- CH<sub>2</sub>NH<sub>2</sub>* dissociation to CHNH<sub>2</sub>* + H* at the (111) surface of molybdenum: harmonic transition-state theory on rev-vdW-DF2 (remark: this method missed its lab check on barriers) log10 of the forward rate coefficient in s⁻¹ at 200 °C 7.5, log10 of the forward rate coefficient in s⁻¹ at 300 °C 8.5, log10 of the forward rate coefficient in s⁻¹ at 400 °C 9.2, common logarithm of the rate constant of the back reaction in s⁻¹ per site, at 300 °C and unit coverages 7.2
- decomposition CH<sub>3</sub>N* → CH<sub>3</sub>* + N* over MnP-structured RhSi (011), Si termination, axes b < a < c: harmonic transition-state theory on rev-vdW-DF2 (remark: this method missed its lab check on barriers) log10 of the forward rate coefficient in s⁻¹ at 200 °C -9.0, log10 of the forward rate coefficient in s⁻¹ at 300 °C -5.2, log10 of the forward rate coefficient in s⁻¹ at 400 °C -2.5, common logarithm of the rate constant of the back reaction in s⁻¹ per site, at 300 °C and unit coverages -6.5